r2SCAN meta-GGA run on HfNi4Cu in No. 186 finished: calculated band gap = 0.00 eV
revTPSS run on Ta3Pt in No. 129 finished: volume = 17.0 Å³/atom
r2SCAN meta-GGA run on Sr6LaPd17 in R3m finished: density = 8.66 g/cm³, energy above competing phases = 13 meV/atom, cohesive energy = 4.15 eV/atom, states at Fermi level = 0.42 per eV per atom
r2SCAN meta-GGA run on AcSn3 in Pm-3m, (111) surface finished: work function = 3.49 eV
r²SCAN+U run on Cu2V4O11 in No. 12 finished: net magnetic moment = 0.00 μB/atom
the study of a defect (r²SCAN+rVV10, along one configuration coordinate) run on Li2Mg2Hg3Al2S9 in P1, P on S's site finished: room-temperature width of the acceptor's emission band = 0.38 eV, defect's Huang-Rhys factor = 14.5
r2SCAN meta-GGA run on Hf18Si11N22(0001) surface in No. 189 finished: adsorption energy of whole H2O in r2SCAN = -0.17 eV
r2SCAN meta-GGA run on CoRu3As8 in No. 10, point defect H_i finished: change of the cell's net moment with one H atom added = 0.00 μB
r²SCAN+rVV10 run on Pd3Pb3Bi4 in No. 87 finished: bulk modulus = 72 GPa
r2SCAN meta-GGA run on Pu2C3-type lanthanum sesquicarbide finished: net magnetic moment = 0.00 μB/atom
HSE06 hybrid DFT run on LiMn11Ge11O33(CO3) in No. 1 (remark: the magnetic order is undecided) finished: net magnetic moment = 0.07 μB/atom
r2SCAN meta-GGA run on PrPtSb in P63mc finished: shear modulus = 39 GPa, Young's modulus = 103 GPa
r²SCAN+rVV10 run on TiZnAl17As19 in No. 1 finished: formation energy = -0.57 eV/atom
r2SCAN meta-GGA run on Rh3In5GaTe in No. 42 finished: bulk modulus = 104 GPa
r2SCAN meta-GGA run on hafnium pyroarsenate in No. 14, point defect V_O^0 finished: change of the net moment by a vacancy = 0.00 μB
r2SCAN meta-GGA run on Cu24Ge7Te in No. 44 finished: bulk modulus = 135 GPa